DFT (r2SCAN) gives Cl hopping along the coincidence-site interface of Rh(111) with Si-terminated cubic 3C-SiC(111) (periodic interface cell with 4:3 surface cells, 30° between the lattices, SiC strain 0.7% × 0.7%) (remark: this method missed its lab check; an idealized interface) a migration energy of the substitutional chlorine–rhodium vacancy complex along [1̄01] of 2.53 eV and a migration energy of the substitutional chlorine–rhodium vacancy complex along [12̄1] of 2.53 eV.
RPBE gives GB diffusion of Cl in the Σ5 (210)[001] symmetric tilt GB of fcc Rh (remark: the same calculation in r2SCAN missed its lab check) a migration energy of the substitutional chlorine–rhodium vacancy complex along [001] of 1.25 eV, a migration energy of the substitutional chlorine–rhodium vacancy complex along [12̄0] of 1.63 eV, a migration energy of the Cl interstitial or interstitialcy along [001] of 0.30 eV and a migration energy of the Cl interstitial or interstitialcy along [12̄0] of 1.03 eV.